DFT results

crystal & space group & system & theory & remark & result \\
\hline
Pt$_{2}$Pd$_{2}$GeSi$_{3}$ & Pm, No. 6 & -1% biaxial strain in the (001) plane & GGA-PBE & - & electronic density of states near the Fermi level (within about 0.2 eV) 0.259 states/eV per atom; energy relative to the unstrained structure 2.204 meV atom⁻¹; mean in-plane stress (negative in compression) -2.247 GPa \\
Hf2ZrTi2N5 & Imm2 & -0.8% biaxial strain in the (100) plane & r²SCAN & - & electronic density of states near the Fermi level (within about 0.2 eV) 0.375 states/eV per atom; energy relative to the unstrained structure 2.697 meV atom⁻¹; mean in-plane stress (negative in compression) -4.792 GPa \\
NbWS$_{2}$Te$_{2}$ & - & freestanding sheet & r²SCAN & - & electronic density of states near the Fermi level (within about 0.2 eV) 0.564 states/eV per atom \\
Ti$_{2}$S$_{3}$Se & P3m1, No. 156 & on the lattice of Mo2S3Se & DFT-LDA & - & electronic density of states near the Fermi level (within about 0.2 eV) 0.408 states/eV per atom \\
Cd2InSbO2 & I4/mmm & at 7.5 GPa & GGA-PBE & - & electronic density of states near the Fermi level (within about 0.2 eV) 0.105 states/eV per atom \\
LaPd$_{5}$ & P6/mmm, No. 191 & on the lattice of LaCo5 & rev-vdW-DF2 & - & electronic density of states near the Fermi level (within about 0.2 eV) 0.586 states/eV per atom \\
SbNbS$_{4}$ & Cmmm, No. 65 & - & DFT-LDA & - & electronic density of states near the Fermi level (within about 0.2 eV) 0.311 states/eV per atom \\
ZrMoSe$_{4}$ & - & freestanding sheet, +2% uniaxial strain in its plane, at right angles to a shortest lattice vector, other dimensions held & GGA-PBEsol & - & electronic density of states near the Fermi level (within about 0.2 eV) 0.560 states/eV per atom; energy relative to the unstrained structure 2.690 meV atom⁻¹; σ$_{2D}$ (uniaxial, tensile positive) 1.350 N/m \\
Hf$_{4}$PtZn & C2/m, No. 12 & - & GGA-PBE & - & electronic density of states near the Fermi level (within about 0.2 eV) 0.642 states/eV per atom; Voigt–Reuss–Hill shear modulus 56.10 GPa; Hill Young's modulus E$_{H}$ 147.0 GPa; ν (Hill average) 0.310; longitudinal wave speed c$_{L}$ in a polycrystal 3.861 km s⁻¹; v$_{t}$ (polycrystal) 2.025 km s⁻¹ \\
Pb$_{2}$ZrNbO$_{6}$ & P4mm, No. 99 & - & GGA-PBE & - & electronic density of states near the Fermi level (within about 0.2 eV) 0.300 states/eV per atom \\
TiFe3B4 & Pm & - & GGA-PBE & - & electronic density of states near the Fermi level (within about 0.2 eV) 0.602 states/eV per atom; spin polarisation of the electronic states near the Fermi level -22.57 %; maximum spin magnetic moment on a single atom 1.756 μB \\
Ba2Bi & I4/mmm & +2% biaxial strain in the (001) plane & RPBE & - & electronic density of states near the Fermi level (within about 0.2 eV) 0.542 states/eV per atom \\
Cu$_{2}$AlN$_{2}$I & I-4m2, No. 119 & - & GGA-PBEsol & - & electronic density of states near the Fermi level (within about 0.2 eV) 0.279 states/eV per atom \\
Fe$_{2}$CoPd$_{3}$Ni$_{2}$ & Pmmm, No. 47 & +1.5% biaxial strain in the (100) plane & DFT-LDA & doubtful & electronic density of states near the Fermi level (within about 0.2 eV) 0.709 states/eV per atom \\
RhAgCu$_{4}$ & Cm, No. 8 & on the lattice of NiAgCu4 & GGA-PBEsol & - & electronic density of states near the Fermi level (within about 0.2 eV) 0.459 states/eV per atom \\
CSi9 & I-4m2 & - & DFT-LDA & doubtful & electronic density of states near the Fermi level (within about 0.2 eV) 0.044 states/eV per atom \\